Simulation summary

the reaction SiBrI* → SiI* + Br* on Si-terminated C49-TiSi2(021) (axes a < c < b)
functional: optB88-vdW//rev-vdW-DF2
remark: the same calculation in rev-vdW-DF2 missed its lab check; the surface itself rearranges
activation barrier relative to the adsorbed reactant: 0.15 eV

reaction Mo(N(CH3)2)* → Mo(CH3NCH2)* + H* on Mo(321)
functional: rev-vdW-DF2
remark: this method missed its lab check
activation barrier relative to the adsorbed reactant: 0.42 eV

CHCHC(a) → CHC(a) + CH(a) on the rhodium (111) surface
functional: r²SCAN+rVV10//rev-vdW-DF2
remark: the same calculation in rev-vdW-DF2 missed its lab check; the slab's lower magnetic state isn't used
activation barrier relative to the adsorbed reactant: 1.19 eV

reaction Ru(chd)(CO)3* → Ru(CO)3* + chd* on Ru(0001) precovered with 7.5 NH per nm², 1.59 nm² cell, chd: 1,3-cyclohexadiene
functional: RPBE//rev-vdW-DF2
remark: only an estimate, as no saddle converged; the reactant is unbound in this method, so this means little
activation barrier relative to the adsorbed reactant: 1.02 eV

*CH$_{2}$CHC → *CH$_{2}$CC + *H over Ir(211)
functional: r²SCAN+rVV10//rev-vdW-DF2
remark: the same calculation in rev-vdW-DF2 missed its lab check
activation barrier relative to the adsorbed reactant: 0.38 eV

SiClF$_{3}$(a) → SiF$_{3}$(a) + Cl(a) on the Si-terminated (112) face of the tetragonal polymorph of WSi$_{2}$
functional: rev-vdW-DF2
remark: this method missed its lab check
activation barrier relative to the adsorbed reactant: 0.50 eV
transition-state energy referenced to the vapor-phase reactant: 0.22 eV

CHOH(a) → HCO(a) + H(a) on the Si-terminated (112) face of the tetragonal polymorph of MoSi$_{2}$
functional: RPBE//rev-vdW-DF2
remark: the surface itself rearranges
activation barrier relative to the adsorbed reactant: 0.77 eV